Computed values

DFT (r2SCAN) run on cubic CaMnCr4Se8 (space group #216) finished: formation energy = -1.01 eV/atom
DFT-PBEsol run on monoclinic Rb2NaInCl4 (space group #10) finished: formation energy = -1.62 eV/atom
DFT (r2SCAN) run on triclinic Bi2Sb4O8S (space group #2) finished: formation energy = -1.22 eV/atom
PET-OMat-S (machine-learned potential) run on trigonal GaInAsBi (space group #156) finished: formation energy = -0.07 eV/atom